First-principles data

Compound; Symmetry; Case; Theory; Remark; Computed band gap [eV]
FrBe2BO3F2; R32; -; rSCAN; -; 6.14
hafnium tin carbide MAX phase; -; -; DFT-HSE06; -; 0.00
TiHfNi; Fmmm; -; DFT-r2SCAN; -; 0.00
Na3LaAc2Te6; C2/m; -; r2SCAN+D3(BJ); -; 1.90
ZrTi3Ag4In4; P-43m; -; GW (G₀W₀@r2SCAN); doubtful: the gap is so narrow that the bands may be crossed or inverted; 0.12
Hf3TiN; Pm-3m; -; DFT-HSE06; -; 0.00
PdAuNiSn2; P3m1; +1% biaxial strain in the (10-10) plane; DFT-HSE06; -; 0.00
B7NSb6; R3; -; DFT (LDA); -; 1.25
Cd2HgZnSe3S; Pmm2; +1.2% biaxial strain in the (001) plane; DFT (LDA); doubtful: the gap is so narrow that the bands may be crossed or inverted; 0.14
Rb2AuCl; P4/mmm; -; DFT-HSE06; -; 1.80
Al4Ga2N3P3; Cm; -; HSE06+D3(BJ); -; 0.00
CoPt2Pd; P-1; -; DFT (LDA); -; 0.00
Nb5Mo; Cmmm; -2.4% uniaxial strain along [010]; r2SCAN+SOC; -; 0.00
In2AlGaTe4; I-42m; -; DFT-HSE06; -; 0.25
AlO (aluminium monoxide); Immm; -; DFT-HSE06; -; 2.89
Mo2PdSi3; Amm2; -; DFT-HSE06; -; 0.00
GaAlB2Sb4; Cm; -; DFT-HSE06; -; 0.72
SrPt2B2N; I4/mmm; at 5 GPa; DFT-HSE06; -; 0.00
Rb2NaInF6; I4/m; +1.2% biaxial strain in the (110) plane; BLYP+D3(BJ); -; 5.05
Cd2Al2S2Se3; P-3m1; -; HSE06+D3; -; 1.61
RbAg2RhF6; R-3; +1.6% biaxial strain in the (11-20) plane, other dimensions held; DFT-HSE06; -; 3.61
InAl; P-1; on the lattice of InSn; DFT-HSE06; -; 0.00
Zr2Mo2C3; R-3m; -; DFT-HSE06; -; 0.00
TaV2SiC4; P3m1; -2% biaxial strain in the (10-10) plane; DFT-PBEsol; -; 0.00